[r2SCAN] Ga dangling bond (backed by two As and one O) with added Cl near the interface of Al2O3 on cation-terminated In0.5Ga0.5As(001), 0.4 Å deep in In0.5Ga0.5As, from interface 1 at its cation-terminated top (001) face bordering Al2O3 (remark: one site in one model; shallow levels aren't counted; a lower structure may be missing): stable charge across the gap of In0.5Ga0.5As = 0.00 e